| Compound | Symmetry | Theory | Volume per atom [Å³/atom] |
|---|---|---|---|
| Bi2MnTi4 | I4/mcm | r2SCAN | 20.0 |
| Sc2Pd3Pt3 | Pmmm | r2SCAN | 15.7 |